Simulation summary

According to r2SCAN+rVV10, Ge<sub>4</sub>Sb<sub>2</sub>Te<sub>7</sub> (R-3m, no. 166) has an exfoliation energy of 20.3 meV Å⁻², an E<sub>exf</sub> of 24 meV per atom, a monolayer IP of 4.66 eV and a monolayer EA of 4.13 eV.